Computed values

[r²SCAN+rVV10] Al(iPr)3 adsorbed on hydroxylated α-Al2O3(0001), with 15.3 bridging OH per nm², adsorbed without dissociation, 0.73/nm² (remark: not checked against measurements): adsorption energy, defined as E(adsorbate/surface) − E(surface) − E(free adsorbate) = -1.67 eV
[rev-vdW-DF2] Pt(CH2CHCH2)2 adsorbed on Si-terminated PtSi(011) (axes b < a < c) (remark: this method missed its lab check): energy of adsorption (negative = exothermic) = -3.88 eV, formation energy (reference species: Pt(s), CH4(g), H2(g)) = 3.71 eV
[r²SCAN+rVV10] SiH3 on clean Ru(0001), adsorbed without dissociation, 0.99/nm² (remark: this method missed its lab check; at best metastable, as a reacted form is lower in r2SCAN+rVV10): adsorption energy, defined as E(adsorbate/surface) − E(surface) − E(free adsorbate) = -3.75 eV
[RPBE-D3//r²SCAN+rVV10] AlN(0001) with NH2 on three of every four top Al atoms and NH3 on the fourth, with adsorbed CF2, adsorbed without dissociation, 1.00/nm² (remark: not checked against measurements; the slab has an unscreened polarization field; at best metastable, as a reacted form is lower in r2SCAN+rVV10): adsorption energy, defined as E(adsorbate/surface) − E(surface) − E(free adsorbate) = -0.22 eV
[r²SCAN+rVV10//rev-vdW-DF2] HCl on Si-terminated tetragonal MoSi2(112) with 9.7 preadsorbed N atoms per nm², cell cross-section 1.24 nm^2 (remark: the same calculation in rev-vdW-DF2 missed its lab check on clean surfaces; the surface itself rearranges; an adsorbed state may be short-lived; only a state on top of the layer, and a chemisorbed one may have been missed; the layer has a lower arrangement that the search missed; may include a further rebuilding of the surface): energy of adsorption (negative = exothermic) = -0.39 eV
[r²SCAN+rVV10] B2H6 adsorbed on Ir(111), with a quarter layer of O in fcc hollows (2×2), coverage 0.98 per nm², intact (remark: not checked against measurements; at best metastable, as a reacted form is lower in r2SCAN+rVV10): adsorption energy, defined as E(adsorbate/surface) − E(surface) − E(free adsorbate) = -0.35 eV
[HSE06-D3//r²SCAN+rVV10] SiMe3Cl adsorbed on chlorinated monoclinic HfO2(-111), with 2.3 terminal Cl and 6.9 bridging Cl per nm², coverage 0.76 per nm², intact (remark: not checked against measurements): adsorption energy, defined as E(adsorbate/surface) − E(surface) − E(free adsorbate) = -0.54 eV
[optB88-vdW//rev-vdW-DF2] SiClI3 adsorbed on Si-terminated TaSi2(10-12) (remark: the same calculation in rev-vdW-DF2 missed its lab check): energy of adsorption (negative = exothermic) = -0.79 eV, energy of formation from HCl(g), SiH4(g), HI(g) and H2(g) = -3.62 eV